Q: What does r2SCAN meta-GGA give for Ag3PdLa4 [Pmm2] (-0.75% isotropic strain within the (001) plane)?
A: The d_max from La to its first coordination shell is 3.431 Å and the strain along the (001) plane normal is 1.093 %.

Task: estimate the r2SCAN meta-GGA result for Pd2La3Ge4 [C2/m] (uniaxial [010] strain of -0.5%).
Answer: d_max from La to its first coordination shell 3.375 Å and mean transverse strain ε_trans 0.201 %

Task: estimate the r2SCAN meta-GGA result for LaGaAsBi [C2221] (at 1.5 GPa).
Answer: d_max from La to its first coordination shell 3.478 Å and ΔV/V_0 -2.209 %

Task: estimate the r2SCAN meta-GGA result for RuLa2LiO6 [P21/c] (+2.4% isotropic strain within the (001) plane).
Answer: d_max from La to its first coordination shell 2.717 Å and strain along the (001) plane normal -1.728 %

Task: estimate the r2SCAN meta-GGA result for SnLa3Mg2 [Cmmm].
Answer: d_max from La to its first coordination shell 3.943 Å

Q: What does r2SCAN meta-GGA give for La2BaO4 [Cmcm] (uniaxial [100] strain of +1.5%)?
A: The d_max from La to its first coordination shell is 2.577 Å and the mean transverse strain ε_trans is -0.362 %.

Q: What does r2SCAN meta-GGA give for Al3Pd4La [C2/m] (-2% isotropic strain within the (0001) plane)?
A: The d_max from La to its first coordination shell is 3.147 Å and the strain along the (0001) plane normal is 2.165 %.

Task: estimate the r2SCAN meta-GGA result for NiLa2Sb [Pnma] (uniaxial [001] strain of -2%).
Answer: d_max from La to its first coordination shell 3.008 Å and mean transverse strain ε_trans 0.580 %